Calculated properties

Formula & Space group & System & Method & Remark & Result \\
\hline
CaLaIrCu & P3m1, #156 & - & r2SCAN+SOC & - & atomic volume 24.4 Å^3/atom \\
Au3SF2 & Immm, #71 & - & r2SCAN+D3(BJ)-ATM & - & formation energy per atom -0.44 eV per atom \\
α-Bi2SeO5 & Aem2, #39 & (100) plane strained biaxially by +1.6%, remaining dimensions unchanged & rVV10 & - & strain energy 3.389 meV per atom; half-trace of the in-plane stress tensor (compression negative) 1.971 GPa \\
NaCaBN2 & I-4m2, #119 & - & PET-OMAD-S (machine-learned potential) & - & c44 3.43 GPa; VRH Poisson's ratio 0.404 \\
MgZnSe2 & P3m1, #156 & - & PET-MAD-S 1.6 (machine-learned potential) & - & c44 17.70 GPa; VRH Poisson's ratio 0.320; longitudinal acoustic velocity (polycrystalline average) 4.412 km s⁻¹; polycrystalline shear wave velocity 2.272 km s⁻¹; Debye temperature derived from elastic moduli 260.6 K \\
HfZn3 & P6_3/mmc, #194 & - & PBEsol & - & calculated VBM–CBM gap 0.00 eV \\
epsilon-FeSi & P213 & +3% biaxial strain in the (001) plane & PBEsol & - & strain energy 25.25 meV per atom; half-trace of the in-plane stress tensor (compression negative) 12.01 GPa \\
MoRhPt & I4mm & - & LDA & - & (ρλ)_c 15.86 10⁻¹⁶ Ω m² \\
VPd2Pt & P4/mmm, #123 & (100)-plane biaxial strain: -1.6% & PBEsol & - & net magnetization 0.30 Bohr magnetons per atom \\
NaLaVO4 & P4/nmm, #129 & -2.25% [001] uniaxial strain & PBEsol & not the ground state & atomic volume 12.5 Å^3/atom \\
Ru (ruthenium) & Cmcm, #63 & - & r²SCAN & - & density of states N(E) averaged over approximately EF ± 0.4 eV 0.788 states/eV per atom \\
NbVN2 & Pmm2, #25 & 1/1 SL & PBEsol & - & density of states N(E) averaged over approximately EF ± 0.4 eV 0.189 states/eV per atom; VRH shear modulus G 242.1 GPa; modulus of elasticity (Hill average) 586.6 GPa; direction-averaged resistivity scaling figure of merit (ρ0λ) 51.98 10⁻¹⁶ Ω m²; VRH Poisson's ratio 0.211; longitudinal acoustic velocity (polycrystalline average) 9.409 km s⁻¹ \\
Rh3P3I4Cl2 & Cm, #8 & - & LDA & - & formation energy per atom -0.68 eV per atom \\
La2SeSHF & P3m1, #156 & 1/1 SL & LDA & - & electron effective mass 0.41 m_0 \\
Mg5SSe4 & I4/mmm & -1.5% biaxial strain in the (001) plane & r²SCAN & - & unit-cell edge length a 3.779 angstrom; c-axis lattice parameter 27.33 angstrom; volumetric mass density 3.995 g cm⁻³; average distance from each atom to its closest neighbor 2.656 angstrom; d_min(Se–first shell) 2.672 angstrom; longest center-to-vertex distance in the Se coordination polyhedron 2.816 angstrom \\
Mg3Cu3Ge & R-3m, #166 & - & PBEsol & - & calculated VBM–CBM gap 0.00 eV \\
CaMg2Bi2 & P-3m1 & at 1 GPa & WC & - & calculated Eg^dir 0.671 eV \\
Sc2NaCuO4 & R-3m, #166 & 1/1 SL & HSE06 & - & atomic volume 13.5 Å^3/atom \\
CaPdAlSi2 & I-4m2 & - & LDA & - & density of states N(E) averaged over approximately EF ± 0.2 eV 0.216 states/eV per atom \\
La2CuSi3 & P-6m2, #187 & - & PBEsol & - & formation energy per atom -0.71 eV per atom \\
NbIr2 & I4/mmm & - & r2SCAN+SOC & - & formation energy per atom -0.22 eV per atom \\
cubic calcium hexafluorozirconate & - & - & PBEsol & - & static dielectric constant 5.8 \\
AlB7N8 & P3m1, #156 & (0001)-plane biaxial strain: -0.5% & PBEsol & - & lowest zone-center optical phonon frequency (negative if imaginary) 126.7 cm⁻¹; direction-averaged lattice contribution to the thermal conductivity at 300 K 282.3 W m-1 K-1; in-plane (⊥ c) lattice thermal conductivity at 300 K 365.4 W m-1 K-1; c-axis lattice thermal conductivity at 300 K 115.9 W m-1 K-1; κl,avg (300 K, no isotope scattering) 377.5 W m-1 K-1 \\
Ta2CrCo3 & R-3m & - & SevenNet-0 (machine-learned potential) & - & VRH shear modulus G 53.40 GPa; modulus of elasticity (Hill average) 147.7 GPa; c11 290.3 GPa; c12 165.7 GPa; c13 162.6 GPa; c33 324.6 GPa \\